First-principles data

HSE06 hybrid DFT gives Co2NiGa [P4/mmm, #123] (remark: without LO-TO splitting) a highest optical phonon frequency at Γ of 270 1/cm.
HSE12 gives Zn7Cu [Fmmm] (remark: without LO-TO splitting) a highest optical phonon frequency at Γ of 200 1/cm.
PET-MAD-S 1.6 (machine-learned potential) gives GaBPAs [R3m, #160] (+2.4% (0001) biaxial strain, out-of-plane dimension fixed) (remark: without LO-TO splitting) a highest optical phonon frequency at Γ of 684 1/cm.
MACE-MPA-0+D3(BJ) (machine-learned potential) predicts that AlInSi2Te6 [P312, #149] (remark: without LO-TO splitting) has a highest optical phonon frequency at Γ of 493 1/cm.
PET-OMat-S (machine-learned potential) predicts that Mn5Co3B8 [Cm, #8] (remark: without LO-TO splitting) has a highest optical phonon frequency at Γ of 755 1/cm.
BEEF-vdW predicts that KHCl2 [R-3m, #166] (remark: without LO-TO splitting) has a highest optical phonon frequency at Γ of 768 1/cm.
MACE-MPA-0 (machine-learned potential) gives Ta3Hf4 [I4/mmm] (remark: without LO-TO splitting) a highest optical phonon frequency at Γ of 126 1/cm.
DFT (PBEsol) predicts that YbHOSe [P2_1/m, #11] (remark: without LO-TO splitting) has a highest optical phonon frequency at Γ of 3416 1/cm.
r2SCAN meta-GGA predicts that LaAu5 [P6/mmm, #191] (remark: without LO-TO splitting) has a highest optical phonon frequency at Γ of 188 1/cm.
PET-OMat-S (machine-learned potential) predicts that In2Ge [Fm-3m, #225] (remark: without LO-TO splitting) has a highest optical phonon frequency at Γ of 98 1/cm.
MACE-MPA-0 (machine-learned potential) gives Sr4MgTe5 [I4/mmm, #139] (remark: without LO-TO splitting) a highest optical phonon frequency at Γ of 185 1/cm.
DFT (PBEsol) predicts that Na2PbSiSe4 [I-42m] (remark: without LO-TO splitting) has a highest optical phonon frequency at Γ of 396 1/cm.
DFT (PBEsol) predicts that Cs2ThI6 [Fm-3m] (remark: without LO-TO splitting) has a highest optical phonon frequency at Γ of 151 1/cm.
r2SCAN+D3(BJ) gives C26H26S2 [P-1, #2] (remark: without LO-TO splitting) a highest optical phonon frequency at Γ of 3190 1/cm.
SevenNet-0+D3(BJ) (machine-learned potential) predicts that C6H8N2O4S [P2_1/m, #11] (remark: without LO-TO splitting) has a highest optical phonon frequency at Γ of 3324 1/cm.
DFT-LDA predicts that Ti4ZrFe5 [P4/mmm, #123] (remark: without LO-TO splitting) has a highest optical phonon frequency at Γ of 389 1/cm.
MACE-MPA-0 (machine-learned potential) gives Pt3FeNi4 [Pmm2] (remark: without LO-TO splitting) a highest optical phonon frequency at Γ of 225 1/cm.
PET-OMat-S (machine-learned potential) gives SrGeS2 [P4/mmm] (remark: without LO-TO splitting) a highest optical phonon frequency at Γ of 267 1/cm.
MACE-MPA-0 (machine-learned potential) predicts that Ni7Ge [Pmm2, #25] (remark: without LO-TO splitting) has a highest optical phonon frequency at Γ of 277 1/cm.
DFT (PBEsol) gives Li6AsSb [P-6m2, #187] (remark: without LO-TO splitting) a highest optical phonon frequency at Γ of 464 1/cm.
DFT (PBEsol) gives In3VO4 [Imm2, #44] (remark: without LO-TO splitting) a highest optical phonon frequency at Γ of 798 1/cm.
MACE-MPA-0 (machine-learned potential) predicts that Y2InGa2P5 [I4mm, #107] (remark: without LO-TO splitting) has a highest optical phonon frequency at Γ of 347 1/cm.
EAM (force field) predicts that AuNi4 [Immm, #71] (remark: without LO-TO splitting) has a highest optical phonon frequency at Γ of 275 1/cm.
MACE-MPA-0 (machine-learned potential) predicts that Ba3La6Fe2Co [P-31m] (remark: without LO-TO splitting) has a highest optical phonon frequency at Γ of 129 1/cm.